Simulation summary

| Formula | Space group | System | Method | Remark | Result |
|---|---|---|---|---|---|
| orthorhombic Fe3PtPdNi7 | Pmmm, #47 | +1.8% shear strain between [010] and [001] | GGA-PBEsol | - | density of states within about 0.4 eV of the Fermi level 0.958 states/eV per atom; spin polarisation near the Fermi level -60.72 %; largest spin moment on one atom 2.932 μB; energy relative to the unstrained cell 1.635 meV/atom; shear stress 2.492 GPa |
| orthorhombic PtMoO4 | Pnc2, #30 | - | MS-PBEl | doubtful: the average over energy may be far from the value at the Fermi level itself, and can even change the other way | density of states within about 0.4 eV of the Fermi level 0.324 states/eV per atom |
| orthorhombic FePtCu | Imm2, #44 | spins up-up-down | LDA | - | density of states within about 0.4 eV of the Fermi level 0.966 states/eV per atom; spin polarisation near the Fermi level -5.03 %; largest spin moment on one atom 2.711 μB; energy relative to the parallel start 142.8 meV per Fe atom |
| tetragonal LaZnAlGaPb | P4mm, #99 | - | GGA-PBEsol | - | density of states within about 0.4 eV of the Fermi level 0.483 states/eV per atom |
| cubic CuCr5Se8 | F-43m, #216 | +2.4% biaxial strain in the (001) plane | r²SCAN | - | density of states within about 0.4 eV of the Fermi level 0.265 states/eV per atom; spin polarisation near the Fermi level 81.79 %; largest spin moment on one atom 3.559 μB; energy relative to the unstrained cell 3.402 meV/atom; mean in-plane stress, positive in tension 1.454 GPa |
| triclinic La18Ir3CoNi2 | P-1, #2 | at 6 GPa | SOGGA | - | density of states within about 0.4 eV of the Fermi level 1.075 states/eV per atom |
| tetragonal NbPd9Au2 | I4/mmm, #139 | - | TPSS | - | density of states within about 0.4 eV of the Fermi level 0.912 states/eV per atom |
| monoclinic MgCdScN | P21/m, #11 | Pm order with 56% unlike pairs | HSE06 | - | density of states within about 0.4 eV of the Fermi level 0.323 states/eV per atom |
| orthorhombic MnFe6Al5 | Cmmm, #65 | - | MGGAC | - | density of states within about 0.4 eV of the Fermi level 0.781 states/eV per atom; spin polarisation near the Fermi level -40.33 %; largest spin moment on one atom 2.801 μB |
| tetragonal Mg3WPd12 | P4/mmm, #123 | at 12 GPa | vdW-DF3-opt1 | - | density of states within about 0.4 eV of the Fermi level 0.696 states/eV per atom |
| Cu3AlGa2Te6 | P31m | - | LDA | - | density of states within about 0.4 eV of the Fermi level 0.271 states/eV per atom |
| ZrIrCuAl | F-43m | - | HSE06 | - | density of states within about 0.4 eV of the Fermi level 0.511 states/eV per atom |
| orthorhombic V2MoWS8 | Pmm2, #25 | - | rVV10 | - | density of states within about 0.4 eV of the Fermi level 0.548 states/eV per atom; shear modulus (Hill average) 30.64 GPa; Young's modulus (Hill average) 77.61 GPa; Poisson's ratio (Hill average) 0.267 |
| Al4Zr3C6 | R-3m | - | GGA-PBEsol | - | density of states within about 0.4 eV of the Fermi level 0.167 states/eV per atom |
| rhombohedral PtPdNi2 | R-3m, #166 | no spin | N12 | - | density of states within about 0.4 eV of the Fermi level 2.034 states/eV per atom |
| trigonal NbW3S7Te | P3m1, #156 | - | r²SCAN+D3(BJ) | - | density of states within about 0.4 eV of the Fermi level 0.212 states/eV per atom |
| orthorhombic Mg3PdAu5Zn3 | Imm2, #44 | +1.5% uniaxial strain along [100] | r²SCAN+SOC | - | density of states within about 0.4 eV of the Fermi level 0.256 states/eV per atom |
| AgAlTe2 | Pmn21 | - | GGA-PBEsol | doubtful: it relaxed to a cell whose proportions differ from the given one's by over 8% | density of states within about 0.4 eV of the Fermi level 0.066 states/eV per atom; energy relative to the I-42d order 71.76 meV/atom |
| triclinic C10Br22 | P-1, #2 | -1.6% biaxial strain in the (100) plane | r²SCAN+D3(BJ) | - | density of states within about 0.4 eV of the Fermi level 0.162 states/eV per atom; energy relative to the unstrained cell 1.018 meV/atom; mean in-plane stress, positive in tension -0.375 GPa |
| monoclinic Ti3Pt2Ni | P21/m, #11 | - | GGA-PBEsol | - | density of states within about 0.4 eV of the Fermi level 0.945 states/eV per atom; shear modulus (Hill average) 54.53 GPa; Young's modulus (Hill average) 148.2 GPa; Poisson's ratio (Hill average) 0.359; longitudinal speed of sound in a polycrystal 4.705 km/s; transverse speed of sound in a polycrystal 2.208 km/s |
| Ni5Si | Cmmm | no spin | PBEsol+SOC | - | density of states within about 0.4 eV of the Fermi level 1.218 states/eV per atom |
| tetragonal Pb4Fe3O8Cl | P4/mmm, #123 | at 12 GPa | GGA-PBEsol | doubtful: the average over energy may be far from the value at the Fermi level itself, and can even change the other way | density of states within about 0.4 eV of the Fermi level 0.415 states/eV per atom |
| NbTeSe | P-3m1 | - | rVV10 | - | density of states within about 0.4 eV of the Fermi level 0.636 states/eV per atom; shear modulus (Hill average) 21.98 GPa; Young's modulus (Hill average) 55.50 GPa; elastic constant C11 102.1 GPa; elastic constant C12 25.49 GPa; elastic constant C13 19.69 GPa |
| Ti2TaMoC3 | P-1 | P-1 order with 60% unlike pairs | LDA | - | density of states within about 0.4 eV of the Fermi level 0.426 states/eV per atom |